Simulation summary

antimonselite (antimony(III) selenide) by DFT-HSE06 → calculated energy gap 1.41 eV; vs observed: band gap 1.2 eV (orthorhombic, 0 K, approximate)
Au1 Ir2 Sc3 (space group No. 123) by DFT-r2SCAN (remark: metallic, and in good metals electrons carry most of the heat) → ratio of bulk to shear moduli (K/G) 2.37, longitudinal sound velocity v$_{L}$ 4.57 km s⁻¹, speed of sound (transverse waves) 2.37 km s⁻¹, v$_{m}$ 2.65 km s⁻¹, Debye temperature 304 K, minimum lattice contribution to the thermal conductivity 0.77 W/(m K)